Simulation summary

Hf substituting for Sr in rock-salt SrO (Fm-3m) (1 in 16) was studied in vdW-DF-cx (remark: doubtful), where its net spin moment of the cell equals 0.477 μB and its largest spin moment on one atom equals 0.042 μB. Within PBEsol, the (001) surface of Ca2NF (Fd-3m) (7.4 Å film) is found to have an ionization energy of 2.9 eV. Within r2SCAN, Pb incorporated on the In sublattice (Pb_{In}) in orthorhombic SnIn₂O₅ (Cmcm) (1 out of 8) is found to have a substitution energy of 2.6 eV. Within r2SCAN+rVV10, Bi incorporated on the Tc sublattice (Bi_{Tc}) in rhombohedral TcAg₂I₆ (R-3) (1 out of 4) is found to have a density of states within about 0.4 eV of the Fermi level of 0.791 states/eV per atom. S substituting for O in SrLu2O4 (I41/amd) (1 in 16) was studied in PBEsol, where its substitution energy equals 2.8 eV. Ru substituting for Ti in geikielite (MgTiO3) (R-3) (1 in 14) was studied in r2SCAN0, where its theoretical gap between filled and empty levels equals 3.370 eV, its net spin moment of the cell equals 2 μB and its largest spin moment on one atom equals 1.380 μB. Within SevenNet-l3i5 (machine-learned potential), monoclinic BiBa₆K₃Sb₂O₃ (C2/m) is found to have a volume of 32 Å³/atom. A neutral Si-on-Sn antisite (Si_{Sn}) in orthorhombic Si₂GeSn (I2₁2₁2₁) (32-atom supercell, elemental reference states) was studied in PBEsol, where its formation energy equals -0.2 eV. Within r2SCAN, CoPt4Cu7 (P2/m) is found to have a formation energy of -0.1 eV/atom. Cl incorporated on the O sublattice (Cl_{O}) (4-fold site) in perovskite CrGdO₃ (1 out of 24) was studied in PBEsol (remark: not the ground state), where its net spin moment of the cell equals 79 μB and its largest spin moment on one atom equals 6.852 μB. The (010) surface of CuInS2 (Pna21) (15.5 Å film) was studied in OFR2 (remark: doubtful: it includes the strain energy of another functional's geometry), where its surface energy equals 0.5 J/m2. The (11-20) surface plane of hexagonal Ta₂BP (P6₃/mmc) (6.6 Å thick layer) was studied in HSE06, where its work function equals 4.4 eV. A neutral Te vacancy (V_{Te}) (next to 3 Pb) in a sheet of ZnPbTe₂ (36 atoms per supercell) was studied in HISS (remark: doubtful), where its electron affinity equals 4.6 eV. Within r2SCAN, the (010) surface plane of monoclinic AlAg₂Mn₂S₆ (C2/m) (15.2 Å thick layer) (remark: doubtful: it includes the strain energy of another functional's geometry) is found to have a surface energy of 0.4 J/m2. The (110) surface plane of tetragonal PtLaAs (I4₁md) (5.9 Å thick layer) was studied in r2SCAN, where its electron affinity equals 3.3 eV. Within DD-PBE0, Al incorporated on the Ga sublattice (Al_{Ga}) in rhombohedral GaTlF₆ (R-3) (1 out of 4) is found to have a theoretical widest gap near the Fermi level of 7.416 eV and a theoretical gap between filled and empty levels of 7.416 eV. A neutral Au vacancy (V_{Au}) in rhombohedral Zn₄Cu₂AuNi (R-3m) (32 atoms per supercell) was studied in r2SCAN+rVV10, where its density of states within about 0.4 eV of the Fermi level equals 0.287 states/eV per atom. A neutral Zr interstitial (Zrᵢ) in trigonal ZrHf₄S₁₀ (P-3m1) (60-atom supercell, elemental reference states) was studied in SG4 (remark: doubtful: it includes the strain energy of another functional's geometry), where its formation energy equals -1.8 eV. Within PET-MAD-S 1.6 (machine-learned potential), orthorhombic Rb₄CsBr₅ (Immm) is found to have a shear modulus (Hill average) of 7.05 GPa, a Young's modulus (Hill average) of 17.68 GPa, a Poisson's ratio (Hill average) of 0.255, a longitudinal speed of sound in a polycrystal of 2.524 km/s, a transverse speed of sound in a polycrystal of 1.448 km/s and an elastic Debye temperature of 136.5 K. The (110) surface plane of orthorhombic Al₂GaP₃ (C222₁) (15.5 Å thick layer) was studied in LDA, where its electron affinity equals 4.8 eV. Within r2SCAN, Ta substituting for Ti (next to 12 Co and 4 Ti) in Ti3NbCo8 (Cm) (1 in 9) is found to have a substitution energy of 0.3 eV. The (001) surface plane of monoclinic SbVO₄ (P2₁/c) (10.3 Å thick layer) was studied in HSE06 (remark: not the ground state), where its net magnetic moment equals 0.2 μB/atom. A (100) film of Ga₂La₂Mg (film thickness ~8 Å, plane indexed on the ordered lattice) was studied in HSE06, where its work function equals 3.0 eV. Within SevenNet-l3i5 (machine-learned potential), a neutral O interstitial (Oᵢ) in orthorhombic Zr₄CO (Pnc2) (24-atom supercell, elemental reference states) is found to have a formation energy of -4.6 eV. Within LDA, Bi substituting for Te (site 5 of 7) in Cd5Zn2Te7 (R3m) (1 in 21) (remark: doubtful) is found to have a net spin moment of the cell of 0.448 μB and a largest spin moment on one atom of 0.116 μB. A neutral Pd vacancy (10-fold site) in BaPt4Pd8 (C2/m) (26-atom cell) was studied in PBEsol, where its density of states within about 0.4 eV of the Fermi level equals 1.215 states/eV per atom. A (100) film of CuIr (thickness ≈ 11 Å, indexed as {111} in the underlying cubic cell) was studied in HISS, where its theoretical band gap equals 0.0 eV. Within r2SCAN50, a neutral F vacancy (4-fold site) in AgNi2GaF8 (Cmmm) (24-atom cell) is found to have a theoretical widest gap near the Fermi level of 4.197 eV, a theoretical gap between filled and empty levels of 4.197 eV, a net spin moment of the cell of 7 μB and a largest spin moment on one atom of 1.867 μB. Within r2SCAN+SOC, the (11-20) surface plane of trigonal Au₂TlKTe₂ (P-3m1) (11.6 Å thick layer) is found to have a surface energy of 0.3 J/m2. Ni incorporated on the Li sublattice (Ni_{Li}) (site 1 of 2) in rhombohedral PbLi₂F₆ (R3) (1 out of 8) was studied in r2SCAN, where its substitution energy equals 2.7 eV. Within SCAN, tetragonal TiInAg₂CuSe₄ (P-42m) is found to have a volume of 26 Å³/atom. Within PBEsol, a neutral N interstitial (Nᵢ) in orthorhombic GaHf₃N (Cmcm) (30 atoms per supercell) is found to have a density of states within about 0.4 eV of the Fermi level of 0.454 states/eV per atom.